1. clean (0001) surface of the β polymorph of Si3N4, band of the rock of CH3 bonded to C (mixed with the rock of CH3 bonded to N; rock of CH2 bonded to C and N; the highest in wavenumber of 4 such; 2 modes per cell) at the reacting site after the step Hf(NEtMe)4 → Hf(NEtMe)3* + NEtMe*, cell area 1.5 nm²: r2SCAN+rVV10 (remark: the product may have lower forms) proportion of the band due to the named motion 24 %
2. 2H-AlN, B interstitial: r2SCAN with HSE06 band edges (remark: a lower state may be missing; the host's gap may be too narrow) E(+2/+1) - E_VBM 2.63 eV, E_CBM - E(+2/+1) 2.97 eV, E(+1/0) - E_VBM 4.01 eV, E_CBM - E(+1/0) 1.59 eV, E(0/-1) - E_VBM 4.49 eV, E_CBM - E(0/-1) 1.11 eV
3. amorphous Ga-Zn oxide (Ga:Zn = 1:1), O vacancy (charge +1; the missing O was bonded to 2 Ga and 1 Zn; nearest metals Ga at 1.7 Å, Ga at 1.9 Å, Zn at 2.6 Å, Zn at 2.8 Å and Ga at 3.3 Å): HSE06 (remark: not checked against measurements; a learned potential made the glass; it may ionize in a larger cell) Eq − ½(E_(q−1) + E_(q+1)) (> 0: charge state q never stable) 0.97 eV
4. tetragonal Co2CaSi2 in I4/mmm, #139: r2SCAN + SOC (remark: not checked against measurements) ρ₀λ product along a (constant mean free path approximation) 18.9 ×10⁻¹⁶ Ω m², resistivity–mean free path product for transport along c, constant-λ approximation 12.8 ×10⁻¹⁶ Ω m², orientation-averaged ρ₀λ figure of merit in the constant-mean-free-path approximation 16.3 ×10⁻¹⁶ Ω m²
5. bare Pt(111), tetrakis(dimethylamido)hafnium adsorbed on a full inhibitor layer of butanethiol (bound by BuSH → C4H9S* + ½ H2; 5.4 per nm²), 1.67 nm² cell, gas at 10 Pa: transition-state theory on rev-vdW-DF2//r2SCAN+rVV10 (remark: not checked against measurements; with estimated vibrations) log10 of the fractional coverage of physisorbed or chemisorbed intact molecules in equilibrium with the gas at 250 °C, not counting reactions -11.1
6. CH3CCCCH2* dissociation to CH2CCCCH2* + H* on the CoSi2(110) surface exposing both Co and Si: harmonic transition-state theory on r2SCAN+rVV10//rev-vdW-DF2 (remark: the same calculation in rev-vdW-DF2 missed its lab check on barriers) log10 of the forward rate constant in s⁻¹ at 200 °C 6.0, log10 of the forward rate constant in s⁻¹ at 300 °C 7.2, log10 of the forward rate constant in s⁻¹ at 400 °C 8.0, log10 of the reverse rate coefficient in s⁻¹ per surface site at 300 °C, for unit coverages of the reacting species 9.2
7. NF3 adsorbed on the clean NiAl(110) surface, coverage 1.08 × 10¹⁴ cm⁻², molecular state: r2SCAN+rVV10 (remark: this method missed its lab check; at best metastable, as a reacted form is lower in r2SCAN+rVV10) adsorption energy, defined as E(adsorbate/surface) − E(surface) − E(free adsorbate) -0.17 eV
8. OH-terminated α-cristobalite SiO2(101) (4.9 single silanols/nm²), etch step (*NH)2(*O)SiF + H(g) → (*NH)(*O)SiHF + *NH• (H• breaking the Si-N back bond, from the Si side; NH in place of two of the site's O neighbours), 1.63 nm² surface cell: ωB97M-V//r2SCAN+rVV10 with a CCSD(T) cluster correction (remark: this method missed its lab check on barriers; semilocal DFT tends to lower or remove radicals' barriers; the product is barely a minimum) activation energy of the reverse reaction 0.03 eV
9. gas-phase reaction e + ZrOCl2 → ZrCl2 + O⁺ + 2e: CCSD(T)//ωB97X-D3(BJ) (remark: not checked against measurements) thermochemical threshold Eth(0 K) 21.21 eV
10. amorphous In-Ga-Zn oxide (In:Ga:Zn = 4:1:1), In atom (bonded to 5 O; 2.12 Å from the defect) at an O vacancy holding one H (charge +1; as H on metal; the missing O was bonded to 4 In; nearest metals In at 2.0 Å, In at 2.1 Å, In at 2.2 Å, In at 2.8 Å and In at 3.7 Å): r²SCAN (remark: such values missed their lab check, which had only other elements; a learned potential made the glass) indium-115 quadrupolar coupling C_Q -234 MHz, quadrupole asymmetry parameter η 0.54
11. dimerized Ge(100)-(2×1) slab with one Ge–OH and one Ge–H bond per dimer (all Ge–OH on the same side of the row), band of the antisymmetric deformation of CH3 bonded to Si (6 modes per cell) at the reacting site after the step O-H* + SiMe3(NMe2) → O-SiMe3* + HNMe2, cell area 1.3 nm²: PBEsol (remark: not checked against measurements; the product may have lower forms) absolute IR intensity A per cell (E-field perpendicular to the surface) 6.2 km/mol
12. Pca2₁ ZrO2 with 6.25% Ge on the cation sites, (111) film, in-plane biaxial strain 0%, a single quasi-random Zr30Ge2O64 configuration: r²SCAN (remark: not checked against measurements) computed energy gap (counting any defect levels) 4.3 eV
13. tetragonal WSi2 (103) in I4/mmm, #139, axes: 3.2 × 3.2 × 7.9 Å: optB88-vdW//rev-vdW-DF2 (remark: not checked against measurements) γ_surf 2.4 J m⁻²
14. Ni_6 cluster on TiN(111) with O at 100% of the next-layer N sites, adsorption only, no surface reaction: r2SCAN+rVV10 (remark: this method missed its lab check; an idealized termination) energy of the heaped or upright form less the flat-lying form -0.12 eV
15. non-crystalline In-Ga oxide of metal composition In:Ga = 3:1, In atom (bonded to 6 O at 2.07 to 2.59 Å), defect-free, melt-quenched sample 1: HSE06 on r2SCAN geometries (remark: such values missed their lab check, which had only other elements; a learned potential made the glass) indium-115 quadrupolar coupling C_Q 302 MHz
16. hexagonal WC in P-6m2, #187, unsupported (0001) film with a thickness of 0.99 nm, made, 7 atomic layers, symmetric W termination: RPBE on rescaled r2SCAN geometries (remark: this method missed its lab check on elements' work functions) work function Φ 4.82 eV
17. a-InGaZnO4 (6.9 OH/nm²), surface Ga atom (bonded to 4 O, and to N of the adsorbate; 0.8 Å below the adsorbate-free surface's top heavy atom) beside intact adsorbed Hf(NMe2)4, areal coverage of 0.86 per square nanometer: r2SCAN ΔSCF on r2SCAN+rVV10 geometries (remark: its lab check passed, but had no case like this; one small patch, and a learned potential made the glass; the surface is metastable, as it has a lower form; its calibration, in a metal, may not carry over) Ga 2p3/2 BE (vs. E_vac of the adsorbate-free surface, one-point calibration to experiment) 1121.75 eV
18. amorphous In-Ga-Zn oxide (In:Ga:Zn = 3:2:1), 11 O atoms (those within 4 Å of the defect) at an O vacancy (charge 0; the missing O was bonded to 2 In and 1 Ga; nearest metals In at 1.7 Å, In at 1.8 Å, Ga at 2.4 Å, In at 3.0 Å and Ga at 3.4 Å): r²SCAN (remark: not checked against measurements; a learned potential made the glass) mean initial-state O 1s core-level shift (CLS) in binding energy vs. the same atoms without the defect 0.02 eV
19. surface reaction CH3CH(ads) + O(ads) → CH2CH(ads) + OH(ads) on Cu(111): optB88-vdW//rev-vdW-DF2 (remark: the same calculation in rev-vdW-DF2 missed its lab check) activation barrier from reactants adsorbed at infinite separation 0.62 eV
20. gas-phase dissociative electron attachment e⁻ + TaCl(OMe) → Ta(OMe) + Cl⁻: B2GP-PLYP-D3(BJ)//ωB97X-D3(BJ) (remark: not checked against measurements; a ground state's spin is unsure; spin-contaminated) thermochemical threshold Eth(0 K) 1.97 eV
21. amorphous In-Ga oxide (In:Ga = 1:5), Ga atom (bonded to 4 O; to 5 O without the defect; 2.36 Å from the defect) at an O vacancy holding one H (charge +1; as H on metal; the missing O was bonded to 1 In and 3 Ga; nearest metals Ga at 2.0 Å, In at 2.3 Å, Ga at 2.4 Å, Ga at 2.9 Å and In at 3.6 Å): r²SCAN (remark: such values missed their lab check; a learned potential made the glass) ⁷¹Ga quadrupole coupling C_Q (eQV_zz/h) 22.5 MHz, quadrupole asymmetry parameter η 0.23
22. the gas-phase dissociation Mo(CO)4(PMe3)⁻ → Mo(CO)3(PMe3)⁻ + CO: ωB97M-V//ωB97X-D3(BJ) (remark: not checked against measurements) reaction energy for dissociation at 0 K 1.94 eV
23. diamond cubic Si, Re interstitial, defect charge 0, electron spin 1/2, roughly D2 local symmetry: HSE06 (remark: sensitive to the k-mesh) integrated spin density summed over all Re sites 0.33 electrons, integrated spin density summed over all Si sites 0.67 electrons
24. VOCl3 + SiH4 → VO(SiH3)Cl2 + HCl (silylation, gas phase): PW6B95-D3(BJ)//ωB97X-D3(BJ) (remark: not checked against measurements) activation enthalpy at 298 K relative to the separated reactants on the singlet surface 150.2 kJ mol⁻¹